crystal  system  method  remark  net p-electron spin within the atom's projector augmented-wave sphere [electrons]
baddeleyite (ZrO$_2$)  Tc$_{\mathrm{Zr}}$, charge -3, spin 1, about C1 symmetry, nucleus: O with 3 Zr at 2.06 to 2.16 Å, 2.96 Å from the atom with the most spin  HSE06  this charge is never the stable one; the ground state is unsure  0.017